| Formula | Symmetry | System | Theory | Result | measured |
|---|---|---|---|---|---|
| tetragonal CuTc4Ti5 | P4/mmm | - | r²SCAN | volume per atom 14.7 Å3/atom | - |
| (30-1) monoclinic Mg2Ge2As3P surface | C2 | - | r²SCAN | specific surface energy 0.72 J/m2 | - |
| wurtzite cadmium selenide | P6_3mc | - | r2SCAN+rVV10 | ΔHf -0.73 eV per atom | formation enthalpy -144.8 kJ/mol (hexagonal, 298 K) |
| Sm4AlSe2 | Cmcm | (012) surface | r2SCAN+rVV10 | E_vac − EF 3.61 eV | - |